First-principles data

PBEsol on HSE06 geometries predicts that Ti_{Si}-V_{N} in beta-silicon nitride [P6_3/m, no. 176] (charge -3, spin 1, on the N site with 3 Si at a mean 1.74 Å, about Cs symmetry, nucleus: Si with 4 N at 1.67 to 1.74 Å, 4.96 Å from the atom with the most spin, mean of 2 alike) (remark: the ground state is unsure; the isotropic part lacks core polarization) has an isotropic ²⁹Si hyperfine parameter A_iso of -12.2 MHz and a silicon-29 dipolar hyperfine coupling constant (A∥ − A_iso)/2 of -0.60 MHz. r²SCAN gives hcp Ru(11-20) with 7.5 N atoms per nm², deposited at random and annealed (mean of 2 samples, 80 Å² surface cell) (remark: not checked against measurements) a k∥-conserving fraction of electron reflection of 0.45 and an interband reflection fraction for electrons of 0.58. harmonic transition-state theory on RPBE//rev-vdW-DF2 predicts that Cp–SiH3 bond cleavage in adsorbed cyclo[CH(SiH3)CHCHCHCH] on Si-terminated tetragonal MoSi2(112) (both fragments adsorbed) (remark: a much lower path may exist) has a log10(k1/s⁻¹), forward step, T = 200 °C of -0.6, a log10(k1/s⁻¹), forward step, T = 300 °C of 1.9, a log10(k1/s⁻¹), forward step, T = 400 °C of 3.7 and a log10 of the reactive uptake coefficient per gas-surface collision at T = 300 °C of -11.7. HSE06 predicts that C on Si's site next to a vacancy of O in alpha-quartz SiO2 [P3221] (charge -1, spin 1/2, about C1 symmetry, nucleus: C with 2 O at 1.35 to 1.38 Å and 1 Si at 1.87 Å, part of the defect and with the most spin) has a smallest-magnitude principal component of the carbon-13 HFC tensor of 20.0 MHz, an A(¹³C) principal value (second largest in magnitude) of 20.9 MHz, an A(¹³C) principal value (largest in magnitude) of 243 MHz and a core-polarization correction to the ¹³C Fermi-contact hyperfine coupling of -87.6 MHz. r2SCAN-D4//rev-vdW-DF2 gives the sublimation Nb2(C6H7P)4Cl8(s) → Nb2(C6H7P)4Cl8(g) (C6H7P has SMILES Pc1ccccc1) (Pbca molecular crystal, 4 f.u. per primitive cell) (remark: the same calculation in rev-vdW-DF2 missed its lab check on differences between like compounds) a vibrationless sublimation energy Δ_subE at 0 K of 238.9 kJ/mol, a heat of sublimation at 298 K (approximated as static energy − 2RT) of 233.9 kJ/mol and a change in D4 dispersion energy on sublimation (static, gas minus crystal) of 149.8 kJ/mol. HSE06 predicts that Mg_{Ge} in cristobalite-like germanium diselenide [I-42d, no. 122] has a nearest-neighbour Mg–Se distance, charge state 0 of 2.45 angstrom, a displacement of Mg from the lattice site in charge state 0 of 1.60 angstrom, a nearest-neighbour Mg–Se distance, charge state -2 of 2.53 angstrom and a displacement of Mg from the lattice site in charge state -2 of 0.02 angstrom. LDA predicts that a stack of WS2, MoS2 and WS2 (bottom to top) in AbA CaC AbA stacking (sites lettered from the bottom, anions in capitals, strained to a common lattice) (remark: not checked against measurements) has a vdW gap d_vdW between layers 1 and 2 from the bottom (atomic plane to atomic plane) of 2.923 angstrom and a vdW gap d_vdW between layers 2 and 3 from the bottom (atomic plane to atomic plane) of 2.923 angstrom. r²SCAN predicts that Sn on Sc's site in ScAl7N8 [Cm] (an ordered alloy) (remark: this charge state isn't settled) has a nearest-neighbour Sn–N distance, charge state +1 of 2.01 angstrom, a displacement of Sn from the lattice site in charge state +1 of 0.03 angstrom, a nearest-neighbour Sn–N distance, charge state 0 of 2.09 angstrom, a displacement of Sn from the lattice site in charge state 0 of 0.15 angstrom, a nearest-neighbour Sn–N distance, charge state -1 of 2.11 angstrom and a displacement of Sn from the lattice site in charge state -1 of 0.13 angstrom. HSE06 predicts that As_S in free-standing monolayer 1T-PtS2 (remark: such sites, shapes and spins missed their lab check) has a net magnetic moment from spin at q = +1 of 0.0 Bohr magnetons, a nearest-neighbour As–Pt distance in charge state +1 of 2.36 angstrom, a Bader (QTAIM) charge of the As atom, q = +1 of 0.63 e, a net magnetic moment from spin at q = 0 of 1 Bohr magnetons, a nearest-neighbour As–Pt distance in charge state 0 of 2.41 angstrom and a Bader (QTAIM) charge of the As atom, q = 0 of 0.49 e. r2SCAN on r2SCAN+rVV10 geometries gives a surface Al atom (bonded to 6 Ru and 3 Al, and to O of the adsorbate; level with the adsorbate-free surface's top heavy atom) beside adsorbed atomic O on bare RuAl(110) (coverage 1.00 per nm²) a ground-state Bader charge of Al of 2.02 e and a Bader charge on core-ionised Al, counting the hole's positive charge of 0.94 e. PBEsol gives alpha-tungsten disilicide (remark: not checked against measurements) a resistivity–mean free path product for transport along a, constant-λ approximation of 51.6 ×10⁻¹⁶ Ω m², a (ρ₀λ)_c, constant mean free path of 39.0 ×10⁻¹⁶ Ω m² and a product of bulk resistivity and electron mean free path, averaged over current directions, with constant mean free path of 46.5 ×10⁻¹⁶ Ω m². r²SCAN gives an O atom (bonded to 1 In and 2 Ga; 3.68 Å from the defect) at interstitial H (charge +1; as a hydroxyl; nearest metals Ga at 2.6 Å, In at 2.6 Å, Zn at 2.6 Å, Zn at 2.9 Å and Ga at 3.2 Å) in amorphous InGaZnO4 (remark: such values missed their lab check; a learned potential made the glass; includes a lasting rearrangement of the glass) a nuclear quadrupole coupling constant C_Q of ¹⁷O of 5.30 MHz and an electric-field-gradient (EFG) asymmetry η of 0.43. r2SCAN+rVV10 gives one Rh atom on free-standing monolayer 1T-HfSe2 with one Se vacancy in the upper face (where it lands from below) a Bader charge on the Rh atom of -0.68 e, a closest Rh–Se distance of 2.44 angstrom and a closest Rh–Hf distance of 2.62 angstrom. rev-vdW-DF2 predicts that a cluster of 2 Pd atoms on Si(111) with each top Si atom bonded to one CH3 (most stable cluster geometry obtained, surface reaction not included) (remark: the same calculation in r2SCAN+rVV10 missed its lab check; an atom lies within the surface; a much lower form may have been missed; rests on an intact structure that is metastable against reacting with the surface; a lower structure may have been missed; the heaped form may be barely stable, or a saddle) has an E_f/atom, referenced to the bulk metal of 2.46 eV and an Eb = (E_slab + n E_atom − E_cluster/slab)/n of 1.56 eV. ωB97M(2)//PBE0-D3(BJ) gives the gas-phase reaction Sb(OEt)3 + H2O → Sb(OH)(OEt)2 + EtOH (remark: not checked against measurements) a reaction enthalpy ΔHr at T = 298 K of 3.6 kJ/mol. r2SCAN-D4//ωB97X-D3(BJ) gives the gas-phase dissociative ionization e⁻ + Mg(OMe)2 → Mg(OMe)⁺ + OCH3 + 2 e⁻ (remark: not checked against measurements) a thermochemical threshold Eth(0 K) of 11.20 eV. B2GP-PLYP-D3(BJ)//ωB97X-D3(BJ) gives the gas-phase ion-pair formation e⁻ + NClBr → NBr⁺ + Cl⁻ + e⁻ (remark: not checked against measurements; spin-contaminated) a thermochemical threshold Eth(0 K) of 9.08 eV. r2SCAN+rVV10 predicts that the reaction O-H* + Hf(MeCp)2Me(OMe) → O-Hf(MeCp)2Me* + MeOH (Hf(MeCp)2Me(OMe) = methoxo(methyl)bis(methylcyclopentadienyl)hafnium) at a full inhibitor layer of butanethiol (bound by BuSH + OH* → C4H9S* + H2O; 3.3 per nm²), less one molecule per cell, on amorphous HfO2 with 6.7 OH per nm² (1.19 nm² cell) (remark: one patch of a glass that a learned potential made) has a shorter of the two H-O distances involved in the reaction at the transition state of 1.18 angstrom, a larger reactive H-O separation at the transition state of 1.27 angstrom, a shorter of the two Hf-O distances involved in the reaction at the transition state of 2.16 angstrom and a larger reactive Hf-O separation at the transition state of 2.35 angstrom. r²SCAN gives a peroxo species hosting self-trapped holes (charge state +2) in the amorphous phase of In2O3 (Fermi level at the conduction band minimum, against the perfect film) (remark: a learned potential made the glass; not checked against measurements, and a related check on crystals missed) a standard deviation over sites at the top of the valence band of the formation energy (charge +2) of 0.09 eV. r²SCAN gives oxygen vacancy (V_O) in amorphous gallium zinc oxide with Ga:Zn = 1:1 (sample #2, 162 atoms) (remark: a learned potential made the glass; not checked against measurements; the RPA puts such levels lower in energy) an Ec − E(+2/0), lowest-energy site for each charge state of -0.36 eV. r2SCAN + transition-state theory with r2SCAN vibrations predicts that the Al3Nb(110) surface Al vacancy (D022, Al-terminated) (bulk-truncated surface, most stable termination) (remark: this method missed its lab check on pure metals' adatoms) has a base-10 logarithm of the defect diffusion coefficient (cm²/s) across [-110] at 300 °C of -12.0, a log10 of the surface mass-transport diffusivity δD (cm³/s) at 100 °C across [-110], stoichiometric crystal of -44.0, a log10 of the surface mass-transport diffusivity δD (cm³/s) at 300 °C across [-110], stoichiometric crystal of -31.8 and a log10 of the surface mass-transport diffusivity δD (cm³/s) at 400 °C across [-110], stoichiometric crystal of -28.4. r²SCAN gives the (11-23) twin boundary in WC-type TaN (remark: not checked against measurements) a grain boundary energy per unit area of 2.847 J m⁻² and an excess volume per unit interface area of 0.75 angstrom. PBE0-D3(BJ) predicts that the gas-phase reaction ZrI4 + H2S → ZrI3(SH) + HI (remark: not checked against measurements) has a reaction enthalpy ΔHr at T = 298 K of 52.7 kJ/mol and a ΔrS(298 K, 1 bar) of 26 J/(mol K). r2SCAN+rVV10//rev-vdW-DF2 gives the reaction Ti(N(CH3)2)4* → Ti(CH3NCH2)(N(CH3)2)3* + H* on Si-terminated C54-TiSi2(111) (remark: the same calculation in rev-vdW-DF2 missed its lab check; the barrier may be too low, as DFT didn't follow the whole path) an activation energy (Ea) relative to the adsorbed reactant state of 1.32 eV and an ETS relative to the gas-phase reactant of -0.71 eV.